## CoPt3 (11-20) (space group R-3m, no. 166), 8.2 Å film
r²SCAN results
mean nearest-neighbour distance: 2.560 Å
slab thickness between the outermost nuclei: 6.692 Å
minimum atomic pair distance r_min: 2.426 Å